| crystal | symmetry | system | method | remark | formation energy [eV] |
|---|---|---|---|---|---|
| TaNb3Co8 | P3m1 | neutral V_Nb center (next to 12 Co and 4 Nb), 36-atom supercell, referenced to the pure elements | DFT-PBEsol | - | 2.42 |
| Ti2Pd3Te8Se2 | P3m1 | neutral Te_Pd center (site 3 of 3), 45-atom supercell, referenced to the pure elements | optB88-vdW | doubtful: it includes the strain energy of another functional's geometry | 1.63 |
| Hf2Au8Zn | C2/m | neutral Au_Hf center, 33-atom supercell, referenced to the pure elements | MACE-MPA-0 (machine-learned potential) | - | 1.89 |
| Te3As4 | C2/m | neutral As_i center, 42-site supercell, μ_As at the As-rich limit | vdW-DF2 | doubtful: it includes the strain energy of another functional's geometry | 3.57 |
| Sr2LaCoMnO7 | I4mm | neutral V_O center (next to 1 Co), 48-atom supercell, referenced to the pure elements | DFT-r2SCAN | - | 3.28 |
| W3MoSe2Te6 | P-6m2 | neutral Te_Se center, 36-atom supercell, referenced to the pure elements | DFT-HSE06 | doubtful: it includes the strain energy of another functional's geometry | 0.56 |
| Mg2CdZn2Se5 | P1 | neutral Se vacancy (next to 4 Mg), 30-atom cell, from the pure elements | DFT-r2SCAN | - | 4.46 |
| La6RhP2S3 | C2/m | neutral V_La center (next to 2 P, 1 Rh and 3 S), 36-atom supercell, referenced to the pure elements | r2SCAN+SOC | doubtful: it includes the strain energy of another functional's geometry | 3.76 |
| Sb4O5Br2 | P21/c | neutral V_Br center, 44-atom supercell, referenced to the pure elements | DFT-r2SCAN | - | 2.71 |
| Ba5SbP2 | Fmmm | neutral V_P center, 32-atom supercell, referenced to the pure elements | SevenNet-0 (machine-learned potential) | - | 2.38 |
| Y8CoIn3 | P63mc | neutral Y_In center, 24-atom supercell, referenced to the pure elements | DFT-r2SCAN | - | 3.13 |
| Y2AuIn8 | Cmmm | neutral Au_Y center, 33-atom supercell, referenced to the pure elements | SG4 | doubtful: it includes the strain energy of another functional's geometry | 2.09 |
| TiNbMo2 | F-43m | neutral Ti_Mo center (next to 4 Mo and 4 Ti), 32-atom supercell, referenced to the pure elements | DFT-PBEsol | - | 0.19 |
| ScSbSeTe2 | P1 | neutral Te_Sb center (site 2 of 3), 30-atom supercell, referenced to the pure elements | PET-OMAD-S+D3(BJ) (machine-learned potential) | - | 0.59 |
| Mg2AgGeTe4 | I-42m | neutral V_Ge center, 32-atom supercell, referenced to the pure elements | DFT-HSE06 | doubtful: it includes the strain energy of another functional's geometry | -0.24 |
| BaMgAu | P-6m2 | neutral Au_Mg center, 24-atom supercell, referenced to the pure elements | DFT-HSE06 | doubtful: it includes the strain energy of another functional's geometry | -0.83 |
| BaIr4Ge6 | I-42m | neutral V_Ge center (site 2 of 2), 33-atom supercell, referenced to the pure elements | r2SCAN+SOC | doubtful: it includes the strain energy of another functional's geometry | 0.86 |
| TiPd5Sb | P4/mmm | neutral V_Pd center (10-fold site), 28-atom supercell, referenced to the pure elements | DFT-r2SCAN | - | 1.51 |
| HfFeIn5 | Pmmm | neutral V_Hf center, 28-atom supercell, referenced to the pure elements | DFT-PBEsol | - | 0.33 |
| Fe2Pd3Ni3 | Pmmm | neutral Pd-on-Fe antisite, 32-atom cell, from the pure elements | DFT-r2SCAN | - | 0.52 |
| Cd4S3Te | Pm | neutral S_Te center, 32-atom supercell, referenced to the pure elements | DFT-PBEsol | - | -0.71 |
| YTlSeTe | P-6m2 | neutral Se interstitial, 32-atom cell, from the pure elements | DFT-PBEsol | - | 0.63 |
| Ti3Pt3Ge2Si | Imm2 | neutral Pt-on-Ge antisite, 36-atom cell, from the pure elements | DFT-PBEsol | doubtful | 2.39 |
| In2SbBi | P-4m2 | neutral Bi_Sb center, 32-atom supercell, referenced to the pure elements | mBEEF | doubtful: it includes the strain energy of another functional's geometry | 0.22 |
| Rb2Mo3As3 | P-6m2 | neutral V_Rb center (site 1 of 2), 32-atom supercell, referenced to the pure elements | DFT-HSE06 | doubtful: it includes the strain energy of another functional's geometry | 1.65 |
| CuGeF6 | P-1 | neutral V_F center (site 2 of 3), 32-atom supercell, referenced to the pure elements | DFT-PBEsol | - | 2.85 |
| RuPt4NiGe4 | Amm2 | neutral V_Ge center (next to 6 Pt and 1 Ru), 30-atom supercell, referenced to the pure elements | optB88-vdW | doubtful: it includes the strain energy of another functional's geometry | 1.83 |
| Ga3Al4P3Sb4 | Cm | neutral V_Ga center (next to 4 Sb), 42-atom supercell, referenced to the pure elements | DFT (LDA) | doubtful: it includes the strain energy of another functional's geometry | 2.30 |
| Ba2LaFe3O9 | P-3m1 | neutral V_O center (site 1 of 2), 45-atom supercell, referenced to the pure elements | DFT-HSE06 | doubtful: it includes the strain energy of another functional's geometry | 0.10 |
| Zr3V2C5 | R-3m | neutral v_C center (next to 6 V), 40-atom supercell, referenced to the pure elements | DFT-PBEsol | - | -0.40 |
| SnPtS4 | P3m1 | neutral S-on-Pt antisite, 24-atom cell, from the pure elements | MACE-MPA-0+D3(BJ) (machine-learned potential) | - | 2.12 |
| Al2Ge2O7 | P21/m | neutral V_Ge center (site 1 of 2), 44-atom supercell, referenced to the pure elements | DFT-r2SCAN | - | 9.00 |